Calculations on an O atom (bonded to 1 In and 2 Ga; 4.00 Å from the defect) at an O vacancy holding two H (charge 0; as two H on metals; the missing O was bonded to 2 In and 1 Zn; nearest metals In at 2.0 Å, In at 2.4 Å, Zn at 3.2 Å, Ga at 3.3 Å and Ga at 3.6 Å) in amorphous-phase InGaZnO₄ with LAK on r2SCAN geometries (remark: such values missed their lab check; a learned potential made the glass) yield an oxygen-17 quadrupolar coupling C_Q of 4.78 MHz.